1. CuAu-ordered GaAlAs2, substitutional gold impurity at the gallium site (AuGa), alloy with ordered site occupancies: HSE highest stable defect charge state 1 e, lowest value of q among the stable charge states -2 e
2. magnesium oxide (MgO), substitutional hydrogen impurity at the oxygen site (HO): r2SCAN with HSE06 band edges (remark: a further charge may be stable; this method missed its lab check) highest stable defect charge state 1 e, lowest value of q among the stable charge states 0.00 e
3. beta-Ga2O3 (space group C2/m), substitutional nickel impurity at the gallium site (NiGa), Wyckoff letter i, multiplicity 4, bonded to 6 O, mean bond length 2.00 Å: DD-RSH-CAM (remark: this method missed its lab check) highest stable defect charge state 1 e, lowest value of q among the stable charge states -1 e
4. 3C-SiC (space group F-43m), substitutional gadolinium impurity at the carbon site (GdC): HSE (remark: a charge may not be stable; not checked against measurements) highest stable defect charge state 4 e
5. tetragonal ZrO2, substitutional calcium impurity at the zirconium site (CaZr): r2SCAN with HSE06 band edges (remark: a further charge may be stable) highest stable defect charge state 0.00 e, lowest value of q among the stable charge states -2 e
6. aluminum arsenide (AlAs), chlorine interstitial (Cl_i): HSE (remark: a lower state may be missing; this method missed its lab check) highest stable defect charge state 1 e, lowest value of q among the stable charge states -1 e
7. Si, substitutional tantalum (TaSi): r2SCAN with HSE06 band edges highest stable defect charge state 1 e, lowest value of q among the stable charge states -1 e
8. rutile GeO2 (space group P42/mnm), substitutional phosphorus impurity at the oxygen site (PO): DD-RSH-CAM (remark: a further charge may be stable; this method missed its lab check) highest stable defect charge state 5 e, lowest value of q among the stable charge states -1 e
9. cubic CdS (space group F-43m), substitutional silver impurity at the cadmium site (AgCd): r2SCAN with HSE06 band edges (remark: a further charge may be stable; this method missed its lab check) highest stable defect charge state 0.00 e, lowest value of q among the stable charge states -1 e
10. ferroelectric orthorhombic HfO2, substitutional yttrium impurity at the hafnium site (YHf): HSE (remark: not checked against measurements) highest stable defect charge state 1 e, lowest value of q among the stable charge states -1 e
11. alpha-Sb2Te3, substitutional silicon impurity at the tellurium site (SiTe), substitutional site 3a, coordination number 6 with Sb ligands, mean bond length at the site 3.17 Å: r2SCAN+rVV10 with HSE06 band edges (remark: a further charge may be stable; this method missed its lab check) highest stable defect charge state 0.00 e, lowest value of q among the stable charge states -2 e
12. tungstenite (WS2) (space group P63/mmc), substitutional tantalum impurity at the tungsten site (TaW): r2SCAN+rVV10 with HSE06 band edges (remark: a further charge may be stable; this method missed its lab check) highest stable defect charge state 0.00 e, lowest value of q among the stable charge states -1 e
13. zinc blende GeSi, substitutional fluorine impurity at the germanium site (FGe): HSE highest stable defect charge state 1 e, lowest value of q among the stable charge states -1 e
14. 2H-MoS2 (space group P63/mmc), lithium interstitial (Li_i): HSE (remark: a lower state may be missing; this method missed its lab check) highest stable defect charge state 1 e, lowest value of q among the stable charge states 0.00 e
15. β-Si3N4, substitutional gold impurity at the silicon site (AuSi): DD-RSH-CAM (remark: a charge may not be stable; the carriers may be the host's own) highest stable defect charge state 3 e
16. c-BN, iron interstitial (Fe_i): HSE (remark: a lower state may be missing; this method missed its lab check) highest stable defect charge state 2 e, lowest value of q among the stable charge states -1 e